Computed values

Compound, Space group, Case, Theory, Remark, Ballistic conductance normalised by that of the bare film for the same transport direction
Al3Sc, Pm-3m, "free-standing 0.71 nm thick (111) film, 3 atomic layers, with 3.5 Cl atoms/nm² adsorbed in an ordered layer on the top face, 300 K, current along [10-1]", PBEsol on rescaled r2SCAN geometries, not checked against measurements; for the clean film: very sensitive to the Fermi level, 1.05